Calculated properties

Sr2MgSnO5 (space group Cmc21)
functional: r2SCAN
shear modulus: 49.1 GPa
Young's modulus: 119 GPa
Poisson ratio: 0.21
density: 5.33 g/cm³
hydrostatic bulk modulus: 59.8 GPa
universal anisotropy index: 2.0

Zr3MoMn8 (space group P1, triclinic)
functional: r2SCAN
shear modulus: 76.2 GPa
Young's modulus: 178 GPa
Poisson ratio: 0.16
density: 7.04 g/cm³
hydrostatic bulk modulus: 88.3 GPa
universal anisotropy index: 0.03

AgSbH2Cl8 (space group C2/m)
functional: r2SCAN+rVV10
shear modulus: 6.8 GPa
Young's modulus: 17.4 GPa
Poisson ratio: 0.28
density: 3.05 g/cm³
hydrostatic bulk modulus: 11.9 GPa
universal anisotropy index: 2.1

Cr2MnB2 (space group P4/mbm, tetragonal)
functional: r2SCAN
shear modulus: 209 GPa
Young's modulus: 484 GPa
Poisson ratio: 0.16
density: 6.68 g/cm³
hydrostatic bulk modulus: 237 GPa
universal anisotropy index: 0.10

HfSbS4 (space group C2/m, monoclinic)
functional: r2SCAN+rVV10
shear modulus: 22.7 GPa
Young's modulus: 56.1 GPa
Poisson ratio: 0.24
density: 5.11 g/cm³
hydrostatic bulk modulus: 26.2 GPa
universal anisotropy index: 5.1

Zr3Pd3ZnIn2 (space group Amm2)
functional: r2SCAN
shear modulus: 57.5 GPa
Young's modulus: 151 GPa
Poisson ratio: 0.31
density: 8.76 g/cm³
hydrostatic bulk modulus: 133 GPa
universal anisotropy index: 0.23

Y2Au4InGa3 (space group P-4m2, tetragonal)
functional: r2SCAN
shear modulus: 27.8 GPa
Young's modulus: 76.6 GPa
Poisson ratio: 0.38
density: 10.5 g/cm³
hydrostatic bulk modulus: 103 GPa
universal anisotropy index: 0.17

SrSnSi (space group C2/m)
functional: r2SCAN
shear modulus: 28.8 GPa
Young's modulus: 71.1 GPa
Poisson ratio: 0.23
density: 4.49 g/cm³
hydrostatic bulk modulus: 43.9 GPa
universal anisotropy index: 0.24

PtBr3 (space group R-3)
functional: r2SCAN+rVV10
shear modulus: 14.1 GPa
Young's modulus: 35.4 GPa
Poisson ratio: 0.25
density: 6.72 g/cm³
hydrostatic bulk modulus: 23.6 GPa
universal anisotropy index: 0.28
experiment: density = 6.504 g/cm³

NdFe3(BO3)4 (space group R32, rhombohedral)
functional: r2SCAN+U
shear modulus: 56.1 GPa
Young's modulus: 152 GPa
Poisson ratio: 0.36
density: 4.45 g/cm³
hydrostatic bulk modulus: 169 GPa
universal anisotropy index: 1.6

Ti6Bi2N (space group P-3m1)
functional: r2SCAN
shear modulus: 38.7 GPa
Young's modulus: 104 GPa
Poisson ratio: 0.35
density: 7.91 g/cm³
hydrostatic bulk modulus: 113 GPa
universal anisotropy index: 0.62

Sr2PdRhO6 (space group C2/m)
functional: r2SCAN
shear modulus: 55.8 GPa
Young's modulus: 150 GPa
Poisson ratio: 0.35
density: 6.49 g/cm³
hydrostatic bulk modulus: 161 GPa
universal anisotropy index: 0.92